DFT results

Q: What does SevenNet-0 (machine-learned potential) give for RbLiIrF6 (P312) (remark: without LO-TO splitting)?
A: The highest zone-center phonon frequency is 554 cm⁻¹.

Task: estimate the MACE-MPA-0 (machine-learned potential) result for orthorhombic CuO$_{2}$Sr.
Answer: volume 14 Å³ per atom

Task: estimate the r²SCAN+rVV10 result for rhombohedral S$_{6}$Sn$_{2}$Ta (R$\bar{3}$, #148) (+2.25% [11$\bar{2}$0]/[0001] shear strain).
Answer: density of states within about 0.2 eV of the Fermi level 0.222 states/eV per atom, energy relative to the unstrained cell 0.314 meV/atom and shear stress 0.189 GPa

Q: What does hybrid DFT (HSE06) give for orthorhombic GeNO$_{2}$Sc (I2$_{1}$2$_{1}$2$_{1}$, #24)?
A: The calculated smallest direct gap is 3.505 eV and the hole mass (harmonic mean over directions) is 1.217 m_e.

Q: What does SevenNet-l3i5 (machine-learned potential) give for monoclinic Co$_{2}$CuO$_{4}$Pt (P2/m, #10)?
A: The lowest optical phonon at the zone centre (negative if imaginary) is -79.26 cm⁻¹.

Task: estimate the DFT (r2SCAN) result for Ga2Al4As5P (P3m1).
Answer: mean electron effective mass 0.13 electron masses

Task: estimate the DFT (r2SCAN) result for monoclinic Ag$_{2}$S$_{2}$SiTe$_{2}$Zn (Pm, #6).
Answer: calculated band gap 0.2 eV

Task: estimate the PET-OMat-S (machine-learned potential) result for rhombohedral Cu$_{2}$InRhSc$_{4}$ (R$\bar{3}$m, #166) (+3% [0001]/[1$\bar{1}$00] shear strain).
Answer: energy relative to the unstrained cell 1.827 meV/atom and shear stress 1.041 GPa

Task: estimate the DFT (r2SCAN) result for hexagonal BMg$_{3}$N$_{3}$.
Answer: elastic constant C33 244.6 GPa, elastic constant C44 30.49 GPa, Poisson's ratio (Hill average) 0.330, longitudinal speed of sound in a polycrystal 8.320 km/s, transverse speed of sound in a polycrystal 4.191 km/s and elastic Debye temperature 605.7 K

Task: estimate the hybrid DFT (HSE06) result for tetragonal CrCu$_{2}$Se$_{4}$ (I$\bar{4}$2m, #121) (-1% [001] uniaxial strain).
Answer: calculated band gap 0.9 eV

In the lab, VC0.5 (alloy, orthorhombic, Pbcn) shows a band gap of 0 eV (a metal, no gap).
Task: estimate the GW (G0W0@PBEsol) result for trigonal CV$_{2}$ (P$\bar{3}$m1, #164).
Answer: calculated band gap 0.0 eV

Task: estimate the DFT (r2SCAN) result for cubic MgRh$_{2}$V (Fm$\bar{3}$m, #225).
Answer: density 8.341 g/cm³, mean distance to the nearest neighbour 2.629 Å, lattice constant a 6.072 Å and mean distance from the V site to its 8 nearest neighbours 2.629 Å

Task: estimate the GW (G0W0@HSE06) result for tetragonal Cl$_{4}$Li$_{2}$Mn (I$\bar{4}$, #82).
Answer: calculated band gap 7.3 eV

Q: What does SG4 give for rhombohedral Co$_{3}$PdSc$_{4}$ (R$\bar{3}$m, #166)?
A: The volume is 15 Å³ per atom.

Task: estimate the r²SCAN+D3(BJ) result for monoclinic C$_{5}$H$_{8}$Te$_{3}$ (C2/c, #15) (4 GPa).
Answer: mean electron effective mass 0.45 electron masses

Task: estimate the MACE-MPA-0 (machine-learned potential) result for Ti6Nb3FeRu2 (Cmmm) (-3% uniaxial strain along [100]).
Answer: energy relative to the unstrained cell 4.087 meV/atom and uniaxial stress, positive in tension -2.679 GPa

Task: estimate the HSE12s+SOC result for cubic Ir$_{4}$MgSc (F$\bar{4}$3m, #216) (under uniaxial strain of +1% in the [111] direction, other dimensions fixed).
Answer: calculated band gap 0.0 eV

Task: estimate the r²SCAN+rVV10 result for MgBi2O4 (C2/m) (on the lattice of CdBi2O4) (remark: doubtful).
Answer: mean electron effective mass 0.56 electron masses

Q: What does DFT (PBEsol) give for orthorhombic Cd$_{2}$Hg$_{2}$MgTe$_{5}$ (Imm2, #44) ((001) in-plane biaxial strain of +4.5%, no out-of-plane cell relaxation)?
A: The energy relative to the unstrained cell is 32.99 meV/atom and the mean in-plane stress, positive in tension is 3.175 GPa.

Q: What does DFT (PBEsol) give for tetragonal Na$_{3}$O$_{4}$W (I$\bar{4}$2m, #121)?
A: The density of states within about 0.2 eV of the Fermi level is 0.421 states/eV per atom.

Q: What does vdW-DF2 give for Sc4ZrO (C2/c) (+4.5% uniaxial strain along [100])?
A: The density of states within about 0.4 eV of the Fermi level is 1.254 states/eV per atom.

Q: What does DFT (r2SCAN) give for tetragonal NbO$_{6}$Sr$_{2}$Ti (I4/m, #87)?
A: The density of states within about 0.2 eV of the Fermi level is 0.219 states/eV per atom.

Task: estimate the PET-OMat-S (machine-learned potential) result for zinc blende HgSe (F$\bar{4}$3m, #216) (+4.5% [001]/[110] shear strain).
Answer: energy relative to the unstrained cell 4.172 meV/atom and shear stress 0.983 GPa

Q: What does hybrid DFT (HSE06) give for trigonal CN$_{5}$Ti$_{3}$W$_{3}$ (P3m1, #156)?
A: The calculated band gap is 0.0 eV.